We ran MACE-MPA-0 (machine-learned potential) on Li2TaNbO6 (R-3) (-2.4% biaxial strain in the (0001) plane) and found that its energy relative to the unstrained cell is 10.35 meV/atom and its mean in-plane stress, positive in tension is -6.431 GPa.

We ran r²SCAN0 on GeSiO4 (Cmmm) (+2% uniaxial strain along [010]) (remark: doubtful: it includes the strain energy of another functional's geometry) and found that its energy relative to the unstrained cell is 11.80 meV/atom.

When HfWO₅ (No. 31) (uniaxial ε_[001] = -1.5%, ε⊥ = 0) is calculated with PET-OMAD-S (machine-learned potential), the energy relative to the unstrained cell is 2.853 meV/atom and the uniaxial stress, positive in tension is -4.333 GPa.

When SnO (Pmn21) (-3% biaxial strain in the (010) plane) is calculated with r²SCAN+rVV10, the energy relative to the unstrained cell is 9.378 meV/atom and the mean in-plane stress, positive in tension is -2.815 GPa.

We ran LDA on ordered Sc₀.₅In₀.₅N (No. 12) ((001) plane strained biaxially by +0.75%) and found that its energy relative to the unstrained cell is 1.611 meV/atom and its mean in-plane stress, positive in tension is 3.186 GPa.

When h-BN (P63/mmc) (-1% uniaxial strain along [1-100]) is calculated with rev-vdW-DF2, the energy relative to the unstrained cell is 2.442 meV/atom and the uniaxial stress, positive in tension is -8.528 GPa.

We ran SevenNet-0 (machine-learned potential) on cotunnite-type SrH₂ (No. 62) ((001) plane strained biaxially by -1.2%) and found that its energy relative to the unstrained cell is 0.949 meV/atom and its mean in-plane stress, positive in tension is -0.854 GPa.

When Cs₂FCl (No. 166) ((0001) plane strained biaxially by -1.2%) is calculated with r²SCAN, the energy relative to the unstrained cell is 0.885 meV/atom and the mean in-plane stress, positive in tension is -0.274 GPa.

We ran MACE-MPA-0 (machine-learned potential) on a sheet of CrGeTe3 (+1.2% biaxial strain in its plane) and found that its energy relative to the unstrained cell is 2.438 meV/atom and its mean in-plane stress, positive in tension is 0.758 N/m.

When LiNbO₃ (No. 12) (uniaxial strain ∥ [010]: -0.5%) is calculated with r²SCAN+rVV10, the energy relative to the unstrained cell is 0.147 meV/atom and the uniaxial stress, positive in tension is -0.803 GPa.

When pseudobrookite-type MgTi₂O₅ ((001) plane strained biaxially by +1%) is calculated with PET-MAD-S 1.6+D3(BJ) (machine-learned potential), the energy relative to the unstrained cell is 2.504 meV/atom and the mean in-plane stress, positive in tension is 3.508 GPa.

When ScInO₃ (No. 155) (uniaxial strain ∥ [112̄0]: +0.8%) is calculated with PET-OMAD-S (machine-learned potential), the energy relative to the unstrained cell is 0.452 meV/atom and the uniaxial stress, positive in tension is 1.515 GPa.

We ran PBEsol on Mg₄SSeTe₂ (No. 111) ((001) plane strained biaxially by -0.5%) and found that its energy relative to the unstrained cell is 0.173 meV/atom and its mean in-plane stress, positive in tension is -0.189 GPa.

We ran MEAM (force field) on MnFeNi₆ (No. 123) ((001) plane strained biaxially by +1.6%) and found that its energy relative to the unstrained cell is 3.792 meV/atom and its mean in-plane stress, positive in tension is 3.323 GPa.

We ran LDA on orthorhombic KNbO₃ (uniaxial strain ∥ [100]: -1%) and found that its energy relative to the unstrained cell is 1.525 meV/atom and its uniaxial stress, positive in tension is -3.881 GPa.

When wurtzite CdS (P63mc) (+1.5% biaxial strain in the (0001) plane) is calculated with Stillinger-Weber (force field), the energy relative to the unstrained cell is 4.714 meV/atom and the mean in-plane stress, positive in tension is 1.984 GPa.